* p(2×1)-O/Mo(110) (0.5 ML, threefold hollow), surface Mo atom (bonded to O and 10 Mo, and to O of the adsorbate; 1.1 Å below the adsorbate-free surface's top heavy atom; one of 2 alike) beside intact adsorbed hexafluoroacetylacetone (enol), coverage 0.89 × 10¹⁴ cm⁻²: RPBE ΔSCF on r²SCAN+rVV10 geometries (remark: its lab check passed, but had no case like this; at best metastable, as a reacted form is lower) core-level Mo 3d5/2 binding energy (from the Fermi level, calibrated to one measured line) 228.10 eV, core-level Mo 3d5/2 binding-energy shift (relative to the substrate's own line) 0.20 eV